{"compound": "KTlC2O6", "space_group": "R-3", "method": "mBEEF", "calculated smallest direct gap [eV]": 3.014}
{"compound": "chalcopyrite silver aluminium sulfide", "space_group": "I-42d", "system": "+2% (100) biaxial strain, out-of-plane dimension fixed", "method": "HSE06", "calculated smallest direct gap [eV]": 3.065, "energy relative to the unstrained cell [meV/atom]": 7.233, "mean in-plane stress, positive in tension [GPa]": 2.654, "measured": "unstrained AgAlS2 (chalcopyrite, I-42d): band gap = 3.13 eV"}